We ran a dielectric-dependent hybrid + spin-orbit coupling on the Sr0.5Pb0.5HfO3/LaScO3 heterojunction (substrate: LaScO3(001)) (remark: this method failed a lab check: barrier for electrons) and found that its conduction band offset (LaScO3 relative to Sr0.5Pb0.5HfO3) is 1.188 eV. We ran r2SCAN with HSE06 band edges on an Yb3Ge5 contact to ZnO(000-1) (remark: this method failed its lab check) and found that its electron injection barrier is -0.94 eV and its hole injection barrier is 3.44 eV. We ran DFT-r2SCAN on Co3Zr/amorphous HfSiO4 (remark: a learned potential made the glass) and found that its Φ_m,vac (separated metal slab) is 3.417 eV and its rigid work of separation is 2.006 J m-2. We ran r2SCAN+rVV10 on Pnma NiGe(101) on Cmcm BaPd(010) and found that its interface separation energy is 1.59 J m-2, its minimum distance across the interface d_min is 2.43 angstrom and its work function difference (NiGe minus BaPd) is 2.69 eV. We ran DFT-r2SCAN on CuTc/amorphous ZrO2 (remark: a learned potential made the glass; this method failed a lab check: effective work function on HfO₂) and found that its effective work function of the metal on the dielectric is 4.115 eV. We ran r2SCAN+rVV10 on a pyrochlore Gd2Ti2O7(100)/hexagonal CdSe(11-20) stack and found that its interface separation energy is 0.64 J m-2, its minimum distance across the interface d_min is 2.22 angstrom and its interface dipole barrier is -0.40 eV. We ran r2SCAN+rVV10 with HSE06 band edges on tetragonal BaTiO3(110)/cubic Rb2Se(110) and found that its valence band offset (BaTiO3 relative to Rb2Se) is -1.75 eV and its conduction band offset (BaTiO3 relative to Rb2Se) is -1.09 eV. We ran r2SCAN+rVV10 on a face-centered cubic Al(110)/monoclinic SrAl4O7(001) stack and found that its minimum distance across the interface d_min is 1.76 angstrom and its interface dipole barrier is 0.23 eV. We ran r2SCAN+rVV10 with HSE06 band edges on I4/mcm Co2B(110) on P21/c HfO2(11-1) (remark: this method failed a lab check: a barrier's change between two metals on one substrate) and found that its electron injection barrier is 1.79 eV and its hole injection barrier is 3.87 eV. We ran r2SCAN+rVV10 on a hexagonal Pt2Si3(10-10)/cubic AgCl(100) stack (remark: this method failed a lab check: work of separation) and found that its interface separation energy is 1.26 J m-2. We ran r2SCAN+rVV10 on a rhombohedral Bi3Se4(0001)/hexagonal MoSe2(0001) stack (remark: this method failed a lab check: work of separation) and found that its interface separation energy is 0.26 J m-2. We ran r2SCAN with HSE06 band edges on a CaAg contact to 4H-SiC(0001) (remark: this method failed its lab check) and found that its electron injection barrier is 1.27 eV and its hole injection barrier is 1.87 eV.